DFT results

Calculations on the reaction O-H* + MoF6 → O-MoF5* + HF on amorphous RuO2 film on Ru(0001) bearing 3.8 OH/nm² (model of the native oxide on Ru) (1.57 nm² cell) with r2SCAN+rVV10 (remark: not checked against measurements; a structure isn't fully relaxed; one patch of a glass that a learned potential made; the reference surface relaxed to a lower form) yield a reaction energy to the adsorbed products, relative to the separated reactants of -1.44 eV and a reaction energy from the separated reactants to the separated products of -0.74 eV.

With optB88-vdW//PBE0-D3(BJ), we obtain for the gas-phase reaction Al(CH3CH(CH3)O)Cl2 → AlCl2 + CH3CH(CH3)O (remark: not checked against measurements) a ΔH_rxn at 298 K of 446.0 kJ mol⁻¹.

With RPBE, we obtain for the jump of one host Al atom into a neighboring Al vacancy in Al3V [I4/mmm] (2.65 Å jump with fractional vector -0.5, 0.5, 0, from the 4d Al site to an equivalent one, D022 structure) (remark: not checked against measurements) a migration barrier of 0.43 eV.

With PBE0-D3(BJ), we obtain for the gas-phase reaction BMe3(C2H4) → BMe3 + C2H4 (remark: a ligand is only loosely held) a shortest B-C distance to the leaving ligand in the reactant of 3.477 Å, a r_max(B–C), leaving ligand, reactant of 3.484 Å, a Wiberg-Mayer bond order to the leaving group (total) of 0.00, a Bader fragment charge of the leaving ligand before dissociation of 0.01 e and an electronic dissociation energy to unrelaxed fragments of 10 kJ mol⁻¹.

Calculations on the recoil ejection of Cl from the surface of α-cristobalite SiO2(101) with 4.9 single silanols per nm², then modified (added HCl: 0.6 per nm²) (kick along the outward normal to the Cl atom, which has 1 Cl-Si bond to the surface and lies 1.59 Å below the highest atom, 1.63 nm² cell at 0 K) with r2SCAN molecular dynamics (remark: not checked against measurements) yield an estimated kinetic energy remaining in the outward motion of Cl once free of the surface, given a recoil of 6.793 eV of 0.35 eV, an estimated kinetic energy remaining in the outward motion of Cl once free of the surface, given a recoil of 6.948 eV of 0.48 eV and an estimated kinetic energy remaining in the outward motion of Cl once free of the surface, given a recoil of 7.384 eV of 0.83 eV.

With rev-vdW-DF2, we obtain for an ordered monolayer of the amine C6H7N (R-NH2 → RNH2*, R = phenyl) on bare Cu2O(111) (3.23 molecules per nm², 1 per cell) (remark: this kind of calculation missed its lab check; a non-stoichiometric surface may be more stable; includes a rearrangement of the surface) a monolayer thickness (top atom of the uncoated surface to top atom of the molecules, excluding H) of 3.9 Å.

With PBEsol on r2SCAN+rVV10 geometries, we obtain for a periodic stack of TiO2 and SiO2 (110) layers sharing one rutile lattice (1 and 3 cation planes in turn, stress-free, space group Pmm2, the ideal rutile cell's axes a ≤ b) (remark: not checked against measurements) a mean Born effective charge Z*_aa of Ti of 4.74 e, a ⟨Z*_bb⟩ of Ti of 4.74 e, a mean cc component of the Born effective charge tensor of Ti of 6.80 e, a mean Born effective charge Z*_aa of Si of 4.15 e, a ⟨Z*_bb⟩ of Si of 4.15 e and a mean cc component of the Born effective charge tensor of Si of 4.12 e.

Calculations on the Ti_Al point defect in the uppermost plane of the Al-terminated (110) facet of γ-TiAl (indices of the four-atom cell) with RPBE on rescaled rev-vdW-DF2 geometries (remark: the same calculation in rev-vdW-DF2 missed its lab check on pure metals) yield a substitutional energy of Ti at the Al site (μ_Ti and μ_Al from the pure solids) of 0.90 eV and an energy change on moving the impurity to this site from an equivalent site 5.5 Å below the surface of -0.01 eV.

Calculations on a single gas-phase pair of neutral Se and Kr atoms (lowest electronic state found, relative to the separate atoms) with scalar-relativistic ωB97M-V (remark: not checked against measurements) yield an interatomic potential at 3.5 Å of -0.009 eV.

With scalar-relativistic r2SCAN, we obtain for a free pair of neutral osmium atoms (lowest electronic state found) an E_HOMO at R = 0.45 Å of -2.91 eV, an E_HOMO at R = 0.5 Å of -3.52 eV, an E_HOMO at R = 0.6 Å of -3.99 eV, an E_HOMO at R = 0.7 Å of -3.64 eV, an E_HOMO at R = 0.8 Å of -3.71 eV and an E_HOMO at R = 0.9 Å of -4.04 eV.

With LAK on r2SCAN geometries, we obtain for an O atom (bonded to 1 Ga and 3 Zn at 1.90 to 2.08 Å) in amorphous In-Ga-Zn oxide (In:Ga:Zn = 1:1:4) (defect-free, quenched sample 4) (remark: such values missed their lab check; a learned potential made the glass) a ¹⁷O C_Q of -3.48 MHz.

With r2SCAN+rVV10, we obtain for trisilylamine adsorbed on hydroxylated monoclinic ZrO2(-111), with 4.5 bridging OH per nm² (coverage 0.75 per nm², intact) (remark: not checked against measurements) an adsorption energy, negative when adsorption is favourable of -1.45 eV.

With rev-vdW-DF2, we obtain for the decomposition of chemisorbed or physisorbed AlBrI to surface-bound AlBr and I on Al/Sc-terminated Al3Sc(111) a d(Al–I) at the transition state for the bond being cleaved of 3.02 Å, an abs(ν_imag) at the TS, rigid slab of 58 cm-1, a q_ads(TS), net Bader charge of -0.73 e and a ZPE correction to E_a,fwd of -0.01 eV.

With transition-state theory on optB88-vdW//r2SCAN+rVV10, we obtain for the reaction HfCl4 → HfCl3* + Cl* on (0001) surface of ruthenium with all fcc hollow sites occupied by hydrogen atoms (1.01 nm² cell, gas at 10 Pa) (remark: r2SCAN+rVV10 missed its lab check on sticking probabilities; another reaction may be faster) an Arrhenius E_a of the reaction from the adsorbed state at 250 °C of 1.14 eV, a lg(k/s⁻¹) for the reaction starting from the adsorbed state, 250 °C of 0.8, a log10(k_rev/s⁻¹) at 250 °C of 6.6 and a log10 of the forward rate per site in s⁻¹ at 250 °C, ignoring the reverse reaction of -7.0.

Calculations on the reaction SiClCH3* → CH3* + SiCl* on Si-terminated PtSi(011) (axes b < a < c) with optB88-vdW//rev-vdW-DF2 (remark: not checked against measurements) yield an energy change of the surface reaction, each species adsorbed on its own of -0.45 eV.

Calculations on polar orthorhombic (Pca21) ZrO2 with La on 3.12% of the cation sites and F on 1.56% of the anion sites (stress-free, one quasi-random Zr31LaO63F cell, uniform polarization reversal with oxygen crossing the cation planes, through Pbcm) with HSE06 on r2SCAN+rVV10 geometries yield a computed band gap (at the transition state) of 5.5 eV.